derived from HSE06, and from the study of doping limits (r2SCAN, against HSE06's band edges) run on Cd5Se4S [I-4] finished: Fermi energy range ΔEF between the two doping limits = 2.67 eV
derived from HSE06, and from the study of doping limits (r2SCAN, against HSE06's band edges) run on Ga4HgAs4S [Cm] finished: Fermi energy range ΔEF between the two doping limits = 0.71 eV